Simulation summary

formula & case & method & remark & ΔE$_{diss}$(0 K) [eV] \\
\hline
unimolecular decomposition of GaClBr$_{2}$(g) to GaClBr(g) and Br(g) & - & B2GP-PLYP-D3(BJ)//ωB97X-D3(BJ) & not checked against measurements & 3.52 \\
the gas-phase dissociation SnCl2(OMe2) → SnCl2 + Me2O & - & ωB97M-V//ωB97X-D3(BJ) & not checked against measurements & 0.76 \\
gas-phase dissociation Ta(NtBu)(NEt2)2 → Ta(NEt2)2 + NtBu & - & B2GP-PLYP-D3(BJ)//ωB97X-D3(BJ) & not checked against measurements & 6.17 \\
gas-phase dissociation BCl2(OtBu) → BCl(OtBu) + Cl & - & B2GP-PLYP-D3(BJ)//ωB97X-D3(BJ) & not checked against measurements & 4.99 \\
gas-phase dissociation NEtMe → MeN=CH2 + CH3 & parent molecule: ethylmethylaminyl radical & r2SCAN-D4//ωB97X-D3(BJ) & not checked against measurements & 1.06 \\
unimolecular decomposition of FeH$_{2}$(CO)$_{4}$(g) to FeH(CO)$_{4}$(g) and H(g) & - & r2SCAN-D4//ωB97X-D3(BJ) & not checked against measurements & 2.76 \\
cleavage of the GeF(OH)$_{2}$–OH bond in gas-phase GeF(OH)$_{3}$ & - & ωB97M-V//ωB97X-D3(BJ) & not checked against measurements & 4.39 \\
the gas-phase dissociation MoF2Cl → MoFCl + F & - & B2GP-PLYP-D3(BJ)//ωB97X-D3(BJ) & not checked against measurements & 5.33 \\
gas-phase dissociation Sn(NEtMe)2 → Sn(NEtMe) + NEtMe & - & ωB97M-V//ωB97X-D3(BJ) & not checked against measurements & 2.53 \\
cleavage of the Ir(NH$_{3}$)–CO bond in gas-phase Ir(CO)(NH$_{3}$) & - & r2SCAN-D4//ωB97X-D3(BJ) & not checked against measurements & 3.91 \\
gas-phase dissociation B(allyl)Cl2 → BCl2 + allyl & - & ωB97M-V//ωB97X-D3(BJ) & not checked against measurements & 3.89 \\
gas-phase dissociation ZrCp(OH)2 → ZrCp(OH) + OH & - & r2SCAN-D4//ωB97X-D3(BJ) & not checked against measurements & 5.32 \\
gas-phase dissociation SnH2(OMe) → SnH(OMe) + H & - & r2SCAN-D4//ωB97X-D3(BJ) & not checked against measurements & 1.59 \\
gas-phase dissociation W(iPr)F5 → WF5 + iPr & - & r2SCAN-D4//ωB97X-D3(BJ) & not checked against measurements & 1.98 \\
gas-phase dissociation ZrCl3(SMe) → ZrCl2(SMe) + Cl & - & CCSD(T)//ωB97X-D3(BJ) & not checked against measurements & 5.00 \\
the gas-phase dissociation In(SiCl3)Cl2 → InCl2 + SiCl3 & - & r2SCAN-D4//ωB97X-D3(BJ) & not checked against measurements & 2.28 \\
unimolecular decomposition of GeHI(g) to GeI(g) and H(g) & - & r2SCAN-D4//ωB97X-D3(BJ) & not checked against measurements & 2.67 \\
gas-phase dissociation Ti(vinyl)Cl3 → TiCl3 + C2H3 & - & CCSD(T)//ωB97X-D3(BJ) & not checked against measurements; some of this molecule's thresholds have a large triples correction & 2.72 \\
the gas-phase dissociation PH2(OiPr) → PH2 + OiPr & - & CCSD(T)//ωB97X-D3(BJ) & not checked against measurements & 3.44 \\
cleavage of the SiF$_{3}$–SiH$_{3}$O bond in gas-phase SiF$_{3}$(OSiH$_{3}$) & - & r2SCAN-D4//ωB97X-D3(BJ) & not checked against measurements & 5.86 \\
unimolecular decomposition of GaH$_{2}$F(g) to GaH$_{2}$(g) and F(g) & - & r2SCAN-D4//ωB97X-D3(BJ) & not checked against measurements & 5.62 \\
gas-phase dissociation Rh(allyl)(CO)3 → Rh(allyl)(CO)2 + CO & - & B2GP-PLYP-D3(BJ)//ωB97X-D3(BJ) & not checked against measurements & 0.60 \\
gas-phase dissociation GaMe2(GeH3) → GaMe(GeH3) + CH3 & - & ωB97M-V//ωB97X-D3(BJ) & not checked against measurements & 3.14 \\
the gas-phase dissociation GeMe3 → GeMe2 + CH3 & - & ωB97M-V//ωB97X-D3(BJ) & not checked against measurements; a structure keeps a stray imaginary mode & 2.01 \\
cleavage of the SiF$_{3}$–NiPr$_{2}$ bond in gas-phase SiF$_{3}$(NiPr$_{2}$) & - & PBE0-D3(BJ)//ωB97X-D3(BJ) & not checked against measurements & 4.30 \\
gas-phase dissociation ZnEt2(OMe2) → ZnEt(OMe2) + C2H5 & - & PBE0-D3(BJ)//ωB97X-D3(BJ) & not checked against measurements & 2.75 \\
the gas-phase dissociation SiCl3(NH2) → SiCl3 + NH2 & - & ωB97M-V//ωB97X-D3(BJ) & not checked against measurements & 4.74 \\
gas-phase dissociation HfMeF → HfMe + F & - & PBE0-D3(BJ)//ωB97X-D3(BJ) & not checked against measurements; the spin-orbit correction may lower a closed shell slightly too much & 6.67 \\
gas-phase dissociation TiCpF2 → TiCpF + F & - & r2SCAN-D4//ωB97X-D3(BJ) & not checked against measurements & 6.27 \\
cleavage of the YCl$_{2}$–NCO bond in gas-phase YCl$_{2}$(NCO) & - & ωB97M-V//ωB97X-D3(BJ) & not checked against measurements & 5.33 \\
unimolecular decomposition of SiH$_{2}$(NH$_{2}$)(g) to SiH(NH$_{2}$)(g) and H(g) & - & r2SCAN-D4//ωB97X-D3(BJ) & not checked against measurements & 2.40 \\
the gas-phase dissociation HfF4(CO) → HfF3(CO) + F & - & ωB97M-V//ωB97X-D3(BJ) & not checked against measurements & 6.63 \\